TM run on ScZrTi2As2 (space group I4mm) finished: volume = 17.5 Å^3/atom
MS1 run on zinc-blende HgSe (space group F-43m), -3% biaxial strain in the (111) plane finished: ΔE vs. the undeformed cell = 14.19 meV atom⁻¹, average in-plane stress (tensile positive) = -2.518 GPa